Calculated properties

compound; symmetry; system; theory; remark; ΔE_sub [eV]
Sc9ZrAl2; P4/mmm; Si substituting for Al, 1 in 4; DFT (PBEsol); -; -0.5
Cd3HgZnS5; P1; point defect Ga_{Cd} (site 1 of 3), 1 in 9; vdW-DF-C09; doubtful: it includes the strain energy of another functional's geometry; 0.6
CoCuAl4; P3m1; point defect Si_{Al} (next to 9 Al and 3 Cu), 1 in 16; optB88-vdW; doubtful: it includes the strain energy of another functional's geometry; 0.7
Ba2PtZn2; C2/m; point defect Pd_{Pt}, 1 in 6; DFT (PBEsol); -; 0.4
U2Co2In; P4/mbm; point defect Zr_{U}, 1 in 12; r2SCAN+rVV10; -; -1.3
MnNi6Sb; P-6m2; point defect Ag_{Ni} (site 2 of 2), 1 in 18; PET-OMat-S (machine-learned potential); not the ground state; 1.0
SnGe5S3Te3; P1; Ga substituting for Ge (site 3 of 5), 1 in 10; SOGGA; doubtful: it includes the strain energy of another functional's geometry; -0.1
Sc7CBr12; R3; point defect I_{Br} (site 3 of 4), 1 in 24; hybrid DFT (HSE06); doubtful: the cells may differ in a second way, such as a distortion that only some of them made, so their differences needn't come from the stated change; 0.6